{"formula": "TiGa8", "sg": "I4/mmm", "xc": "DFT (PBE)", "formation energy [eV per atom]": -0.04}
{"formula": "Mg2SnBr6", "case": "atomically thin sheet, +0.8% biaxial strain in its plane", "xc": "HSE03", "computed band gap [eV]": 3.54}
{"formula": "LaYTe6", "case": "atomically thin sheet, +1.5% biaxial strain in its plane", "xc": "DFT (PBEsol)", "work function [eV]": 5.07}
{"formula": "TiPtSi", "sg": "F-43m, cubic", "xc": "DFT (PBEsol)", "density [g/cm³]": 9.053, "mean distance to the nearest neighbour [Å]": 2.527, "lattice constant a [Å]": 5.837, "mean distance from the Pt site to its 8 nearest neighbours [Å]": 2.527}
{"formula": "CoNiSn2", "sg": "Pmm2, orthorhombic", "case": "+2.4% uniaxial strain along [100], other dimensions held", "xc": "MACE-MPA-0 (machine-learned potential)", "remark": "doubtful: it relaxed to a cell whose proportions differ from the given one's by over 8%", "energy relative to the unstrained cell [meV/atom]": 3.596, "uniaxial stress, positive in tension [GPa]": 2.772}
{"formula": "Zn3CoBr8", "case": "atomically thin sheet", "xc": "DFT-LDA", "work function [eV]": 6.12}
{"formula": "HfTa3Si4", "sg": "Pmm2, orthorhombic", "case": "at 5 GPa", "xc": "DFT (PBE)", "longest distance from Hf to its first shell of neighbours [Å]": 2.948, "change in volume [%]": -2.965}
{"formula": "VMoN2", "sg": "P-6m2, hexagonal", "case": "-1% biaxial strain in the (0001) plane", "xc": "DFT (PBEsol)", "volume [Å³ per atom]": 9.0}